DFT results

C10H9FN2O4 (space group P-1) by r2SCAN + SOC → energy separation of the spin-split valence bands 0.00 meV, valence-band spin-splitting coefficient α 0.00 eV Å, spin-splitting energy ΔE (CB) 0.00 meV, conduction-band spin-splitting constant α 0.00 eV Å
Ag5Br2F3 (space group C2/m) by r2SCAN + SOC → energy separation of the spin-split valence bands 0.00 meV, valence-band spin-splitting coefficient α 0.00 eV Å, spin-splitting energy ΔE (CB) 0.00 meV, conduction-band spin-splitting constant α 0.00 eV Å
CdAuO2 (space group P-1) by r2SCAN + SOC → energy separation of the spin-split valence bands 0.00 meV, valence-band spin-splitting coefficient α 0.00 eV Å, spin-splitting energy ΔE (CB) 0.00 meV, conduction-band spin-splitting constant α 0.00 eV Å
Ba2YF7 (space group P2_1/c) by r2SCAN + SOC → energy separation of the spin-split valence bands 0.00 meV, valence-band spin-splitting coefficient α 0.00 eV Å, spin-splitting energy ΔE (CB) 0.00 meV, conduction-band spin-splitting constant α 0.00 eV Å
KSbF5 (space group Cm) by r2SCAN + SOC → energy separation of the spin-split valence bands 1 meV, spin-splitting energy ΔE (CB) 0.00 meV
C7H14NNaO9P2 (space group P-1) by r2SCAN + SOC → energy separation of the spin-split valence bands 0.00 meV, valence-band spin-splitting coefficient α 0.00 eV Å, spin-splitting energy ΔE (CB) 0.00 meV, conduction-band spin-splitting constant α 0.00 eV Å
strontium zinc oxysulfide (space group P2_12_12_1) by r2SCAN + SOC → energy separation of the spin-split valence bands 10 meV, valence-band spin-splitting coefficient α 0.13 eV Å, spin-splitting energy ΔE (CB) 0.00 meV
Cd2OS (space group Cmc2_1) by r2SCAN + SOC → energy separation of the spin-split valence bands 17 meV, spin-splitting energy ΔE (CB) 0.00 meV
indium monosulfide (space group C2/m) by r2SCAN + SOC → energy separation of the spin-split valence bands 0.00 meV, valence-band spin-splitting coefficient α 0.00 eV Å, spin-splitting energy ΔE (CB) 0.00 meV, conduction-band spin-splitting constant α 0.00 eV Å
CaIn2SnO6 (space group R3) by r2SCAN + SOC → energy separation of the spin-split valence bands 7 meV, spin-splitting energy ΔE (CB) 0.00 meV
Cu2HgGeSeS3 (space group Cm) by r2SCAN + SOC → energy separation of the spin-split valence bands 5 meV, spin-splitting energy ΔE (CB) 3 meV, conduction-band spin-splitting constant α 0.43 eV Å
CsLiSnAs2 (space group C2/m) by r2SCAN + SOC → energy separation of the spin-split valence bands 0.00 meV, valence-band spin-splitting coefficient α 0.00 eV Å, spin-splitting energy ΔE (CB) 0.00 meV, conduction-band spin-splitting constant α 0.00 eV Å